Computed values

ZnSiO3 (zinc metasilicate) [R3m], (11-20) facet, slab thickness = 9.4 Å by PBEsol => EA 4.08 eV
Mg9In2Sn [P4/mmm], neutral N interstitial, 24-atom cell, from the pure elements by LDA (remark: doubtful) => defect formation energy -1.79 eV